crystal  system  functional  remark  initial-state Ga 1s core-level binding energy shift relative to the Ga average in the defect-free film [eV]  Ga 1s binding energy shift in the initial-state approximation, relative to the same atom without the defect [eV]
amorphous InGaZnO_x (In/Ga/Zn molar ratio 1/4/1)  Ga atom (with a share of the trapped electrons; neighbours O at 1.92, 1.93, 2.11 and 2.11 Å; nearest metal Ga at 2.48 Å; 2.54 Å from the defect) at an O vacancy holding one H (charge -1; as H on metal; the missing O was bonded to 1 In and 3 Ga; nearest metals Ga at 1.8 Å, Ga at 2.0 Å, In at 2.5 Å, Ga at 2.5 Å and Ga at 3.1 Å)  r²SCAN  not checked against measurements; a learned potential made the glass; metals trap two of the electrons, and in HSE06 such forms are almost never as stable as charge +1; without the cell's charged background, about 0.2 eV higher per unit of positive charge; with the core hole its sign may differ  -0.26  -0.14
amorphous InGaZnO_x (In/Ga/Zn molar ratio 1/3/2)  Ga atom (bonded to 4 O; 2.86 Å from the defect) at interstitial H (charge -1; as a hydroxyl; nearest metals Zn at 2.6 Å, Zn at 2.7 Å, Ga at 2.7 Å, In at 2.8 Å and Ga at 2.9 Å)  r²SCAN  not checked against measurements; a learned potential made the glass; metals trap two of the electrons, and in HSE06 such forms are almost never as stable as charge +1; without the cell's charged background, about 0.2 eV higher per unit of positive charge; with the core hole its sign may differ  0.13  0.02